{"compound": "ordered ZnSe0.5Te0.5", "space_group": "Pmc21, #26", "method": "LDA", "calculated direct band gap [eV]": 0.923, "experiment": "ZnSe0.5Te0.5 (alloy, F-43m): band gap = 2.12 eV"}